| Crystal | System | Theory | Monoclinic angle β [degrees] | V/N_cation [Å^3] |
|---|---|---|---|---|
| ZrO2 in the monoclinic P21/c phase, Y substituting on 6.25% of cation sites and Cl on 3.12% of anion sites | 0 GPa, Zr30Y2O62Cl2 quasirandom supercell, single configuration | r²SCAN+rVV10 | 98.8 | 35.58 |